[PET-MAD (a learned potential, unrelaxed)] In_Si at the a-Ti0.50Si0.50/Si contact (sample 1, plane 3, site 4, neighbours: 1 Ti, 4 Si): segregation energy with respect to a bulk site = -0.782 eV
[PET-MAD (a learned potential)] C hopping along Si³⁺-Ge(for Si³⁺)-O in amorphous SiO2 with an oxygen vacancy (entry 6: Si-Si 2.32 Å, Si-O-Si 155°) at -1.0% strain: energy after the jump minus energy before = 0.743 eV, diffusion barrier = 1.46 eV